formula, space group, system, method, remark, result, observed
molybdenum disulphide (MoS2), -, 2D sheet, DFT-LDA, -, ionisation energy 6.10 eV, -
cubic TiGe, F-43m, -, SevenNet-0 (machine-learned potential), doubtful: the cell is unstable against strain in DFT, c11 38.92 GPa; c12 40.26 GPa; c44 -11.45 GPa, -
cubic LuIn3, Pm-3m, -1.2% isotropic strain within the (001) plane, PBE+D3, -, theoretical electronic band gap 0.00 eV, "unstrained LuIn3 (AuCu3 type, Pm-3m): band gap 0 eV (a metal, no gap)"
monoclinic CoCu, C2/m, +2.25% shear deformation between [001] and [010], DFT (PBE), -, electronic density of states near the Fermi level (within about 0.2 eV) 0.984 states/eV per atom; average Fermi velocity 2.609 10⁵ m/s; spin polarisation of the electronic states near the Fermi level -65.45 %; maximum atom-resolved spin moment 1.596 Bohr magnetons; total energy per atom referenced to zero strain 1.274 meV/atom; shearing stress 1.550 GPa, -